Simulation summary

With HSE, we obtain for the (100) surface plane of tetragonal BaMnIrAs₂ in I-4m2 (3.9-Å-thick slab) (remark: not the ground state) a net moment of 0.93 μB per atom.
With GGA-PBEsol, we obtain for Sn substituting for In in In2GaAlP4 in P-4m2 (25% Sn) a calculated widest gap near the Fermi level of 1.030 eV and a calculated gap between filled and empty levels of 0.000 eV. When undoped Al0.25Ga0.25In0.5P (alloy, F-43m) is measured, the band gap is 2.25 eV (disordered alloy, at direct-indirect crossover composition).
Calculations on a S-on-O substitution (next to 2 Ca and 2 Sn) in orthorhombic calcium metastannate in Pnma (site fraction 1/24) with GGA-PBEsol yield a substitution energy of 3.63 eV.
With MACE-MPA-0 (machine-learned potential), we obtain for a neutral Hf-on-V antisite in Hf2VN3 in P-3m1 (24-atom cell, from the pure elements) a defect formation energy of -1.37 eV.
With TM, we obtain for tetragonal CrAg₃S₄ in I-42m a density of states within about 0.4 eV of the Fermi level of 0.379 states/eV per atom, a spin polarisation near the Fermi level of 64.75 % and a largest spin moment on one atom of 1.298 μB.
With r²SCAN, we obtain for orthorhombic TiCo₃Al₂ in Cmmm an energy of formation of -0.55 eV per atom.
Calculations on the (0001) surface of D024 ZrPd3 in P63/mmc (20.7 Å film) with GGA-PBEsol yield a density of states within about 0.2 eV of the Fermi level of 0.190 states/eV per atom.
With GGA-PBEsol, we obtain for a neutral Sc antisite on the Ir site in tetragonal Sc₂IrO₆ in P4₂/mnm (36-atom simulation cell) (remark: doubtful: the average over energy may be far from the value at the Fermi level itself, and can even change the other way) a density of states within about 0.4 eV of the Fermi level of 0.503 states/eV per atom.
Calculations on a Zr-on-Ta substitution (next to 4 Ta and 4 W) in rhombohedral Ta₄W₃ in R-3m (site fraction 1/16) with SevenNet-0 (machine-learned potential) yield a substitution energy of 0.68 eV.
Calculations on trigonal PtCu₂ in P-3m1 with HSE (remark: doubtful: it includes the strain energy of another functional's geometry) yield an energy of formation of -0.15 eV per atom.
Calculations on a 2D form of trigonal Ta₂CSeTe in P3m1 (1 ML) with MS-B86bl yield a density of states within about 0.2 eV of the Fermi level of 0.179 states/eV per atom.
With GGA-PBEsol, we obtain for the (010) surface plane of orthorhombic MgTi₄N₅ in Immm (4.2-Å-thick slab) a calculated band gap of 0.00 eV.
Calculations on tetragonal RuPtAl₂ in P4/mmm with SevenNet-l3i5 (machine-learned potential) yield a volume of 13.9 Å³ per atom.
Calculations on BiF3 in Pnma with r²SCAN yield a calculated smallest direct gap of 5.416 eV.
With HSE, we obtain for LaRhSn in P-62m a density of states within about 0.2 eV of the Fermi level of 0.631 states/eV per atom.
With r²SCAN, we obtain for the (010) surface plane of orthorhombic YPd₆Zn₅ in Cmmm (12.3-Å-thick slab) a surface energy of 1.49 J/m².